rhombohedral CS14 (No. 166) ((0001) biaxial strain, ε = +3%) was studied in M06-2X, where its calculated smallest direct gap equals 6.089 eV.
C7H7IN2S (P-1) (at 2 GPa) was studied in DFT (LDA), where its calculated smallest direct gap equals 2.828 eV.